Simulation summary

Formula & Space group & Theory & Density of states N(E) averaged over approximately E$_{F}$ ± 0.2 eV [states/eV per atom] \\
\hline
LaRhAl$_{4}$Si$_{2}$ & P4/mmm & LDA & 0.303 \\